First-principles data

Task: estimate the BEEF-vdW result for Pt5Se6Te4 (P-3m1).
Answer: electronic density of states near the Fermi level (within about 0.4 eV) 0.373 states/eV per atom

Q: What does BEEF-vdW give for Li substituting for Si (next to 1 C) in Ge5Si2C9 (Pm) (25% Li)?
A: The electronic density of states near the Fermi level (within about 0.4 eV) is 0.155 states/eV per atom.

Q: What does WC give for a neutral missing Ni atom (VNi) (6-fold site) in CuNi3La (Imma) (supercell of 30 atoms)?
A: The electronic density of states near the Fermi level (within about 0.4 eV) is 0.919 states/eV per atom.

Q: What does HISS give for Ni substituting for Co in CoAuSn6 (R-3) (1 in 4)?
A: The electronic density of states near the Fermi level (within about 0.4 eV) is 0.307 states/eV per atom.

Q: What does BLYP give for In substituting for Pd (next to 8 Ag and 4 Pd) in Pd4Ag5 (C2/m) (1 in 16)?
A: The electronic density of states near the Fermi level (within about 0.4 eV) is 0.356 states/eV per atom.

Q: What does r²SCAN+D3(BJ)-ATM give for a neutral missing Y atom (VY) (6-fold site) in Y8Si3Te3Se (R-3m) (supercell of 30 atoms)?
A: The electronic density of states near the Fermi level (within about 0.4 eV) is 0.407 states/eV per atom.

Q: What does mBEEF give for a neutral missing As atom (VAs) in Pd2BaPAs (I4/mmm) (supercell of 30 atoms)?
A: The electronic density of states near the Fermi level (within about 0.4 eV) is 0.348 states/eV per atom.

Q: What does DFT-PBEsol give for an Ag dopant on a Mn site (AgMn) in Ni3MnS4 (P-43m) (on 1 of 4 sublattice sites)?
A: The electronic density of states near the Fermi level (within about 0.4 eV) is 0.741 states/eV per atom, the spin polarization near the Fermi level is 0.70 %, the net spin magnetic moment per cell is 1.981 μ_B and the maximum spin magnetic moment on a single atom is 0.178 μ_B.

Q: What does optB88-vdW give for an Au dopant on a Ti site (AuTi) in δ′-Ti2N (on 1 of 20 sublattice sites)?
A: The electronic density of states near the Fermi level (within about 0.4 eV) is 0.571 states/eV per atom.

Q: What does DFT-r2SCAN give for a Fe dopant on a Cr site (FeCr) in CrMo3Hf2 (R-3m) (on 1 of 4 sublattice sites) (remark: doubtful)?
A: The electronic density of states near the Fermi level (within about 0.4 eV) is 0.630 states/eV per atom, the spin polarization near the Fermi level is 3.90 %, the net spin magnetic moment per cell is 0.304 μ_B and the maximum spin magnetic moment on a single atom is 2.459 μ_B.

Q: What does HISS give for Al substituting for Cd (site 1 of 2) in Cd4SnSe5 (C2/m) (1 in 12)?
A: The electronic density of states near the Fermi level (within about 0.4 eV) is 0.072 states/eV per atom.

Q: What does rev-vdW-DF2 give for PdNbSi (Pnma)?
A: The electronic density of states near the Fermi level (within about 0.4 eV) is 0.569 states/eV per atom.